ωB97M-V/SMD//B3LYP-D4 with no outer waters predicts that the [La(NH3)(OH)(H2O)7]2+ cation in aqueous media (tricapped trigonal prismatic, singlet) has a WBI(La–NH3) of 0.29, a WBI(La–OH) of 0.41, a minimum La–water Wiberg bond order of 0.17 and a WBI_max(La–OH₂) of 0.25.